DFT results

According to r2SCAN+rVV10, K4La3PaS8 in #166 has a nearest-neighbour Pa–S distance of 2.80 Å, a nearest-neighbour La–S distance of 2.90 Å and a nearest-neighbour K–S distance of 3.18 Å.
At the r²SCAN level, Ca2Rh3In in R-3m shows an E_f of -0.52 eV/atom.
At the r2SCAN+U level, AgMn3O8 in C2/m shows a free-carrier plasma frequency of 0.64 eV, an rms band velocity at the Fermi level of 1.08 ×10⁵ m/s, a ρλ of 144 ×10⁻¹⁶ Ω m², a ħω_p,min of 0.46 eV, a ħω_p (max) of 0.87 eV and a best-axis ρλ of 90.5 ×10⁻¹⁶ Ω m².
At the r²SCAN level, ScRuPtGa in #216 shows a bulk modulus B_0 of 188 GPa.